In_{Ga}-Mg_{Ga} in GaN (defect charge of -1) was studied in r2SCAN (remark: such values missed their lab check), where its N 1s XPS binding energy shift from the pristine host (initial-state approximation, one atom 1.3 Å away from the defect center) equals -1.25 eV, its N 1s XPS binding energy shift from the pristine host (initial-state approximation, one atom 2.2 Å away from the defect center) equals -1.02 eV, its initial-state N 1s BE shift vs. the perfect crystal (avg. of 2 atoms, 2.7 Å from defect center) equals -0.49 eV, its initial-state N 1s BE shift vs. the perfect crystal (avg. of 2 atoms, 3.2 Å from defect center) equals -1.15 eV, its N 1s XPS binding energy shift from the pristine host (initial-state approximation, one atom 3.6 Å away from the defect center) equals -0.46 eV and its N 1s XPS binding energy shift from the pristine host (initial-state approximation, one atom 4.6 Å away from the defect center) equals -0.32 eV.

Within r2SCAN, B_{N}-H_{i} in hexagonal BN (using measured cell parameters, net charge +1) (remark: such values missed their lab check) is found to have an initial-state N 1s BE shift vs. the perfect crystal (avg. of 2 atoms, 2.4 Å from defect center) of 1.59 eV, a N 1s XPS binding energy shift from the pristine host (initial-state approximation, one atom 2.7 Å away from the defect center) of 0.95 eV, an initial-state N 1s BE shift vs. the perfect crystal (avg. of 2 atoms, 2.8 Å from defect center) of 0.92 eV, a N 1s XPS binding energy shift from the pristine host (initial-state approximation, one atom 2.9 Å away from the defect center) of 0.93 eV and an initial-state N 1s BE shift vs. the perfect crystal (avg. of 2 atoms, 3.0 Å from defect center) of 0.98 eV.

Within r2SCAN, Hf on Si's site next to interstitial O in beta-Si3N4 in P63/m (charge -2) (remark: such values missed their lab check) is found to have a N 1s XPS binding energy shift from the pristine host (initial-state approximation, one atom 2.1 Å away from the defect center) of -1.77 eV, an initial-state N 1s BE shift vs. the perfect crystal (avg. of 2 atoms, 2.3 Å from defect center) of -1.67 eV, a Si 2p XPS binding energy shift from the pristine host (initial-state approximation, one atom 2.4 Å away from the defect center) of -1.20 eV, a N 1s XPS binding energy shift from the pristine host (initial-state approximation, one atom 2.6 Å away from the defect center) of -0.52 eV, an initial-state Si 2p BE shift vs. the perfect crystal (avg. of 2 atoms, 2.8 Å from defect center) of -1.04 eV and an initial-state Si 2p BE shift vs. the perfect crystal (avg. of 2 atoms, 3.0 Å from defect center) of -0.88 eV.